r2SCAN+rVV10//rev-vdW-DF2 run on PtF6 adsorbed on Si-terminated PtSi(011) (axes b < a < c) precovered with 3.8 N(CH3)2 per nm², in-plane cell area 1.58 nm² (remark: the same calculation in rev-vdW-DF2 missed its lab check on clean surfaces; includes a transfer of charge that depends on the cell, and is probably overstated; an adsorbed state may be short-lived; only a state on top of the layer, and a chemisorbed one may have been missed) finished: ΔE_ads (negative for stable adsorption) = -4.04 eV
DFT (r2SCAN) run on RhSi (space group Pnma), interstitial Ar, most stable site, Ar takes a site of Si and pushes that atom out, Ar next to 4 Rh and 3 Si, host Si displaced off the lattice sites (remark: rough, from a coarse k-mesh) finished: defect relaxation volume = 25.3 Å3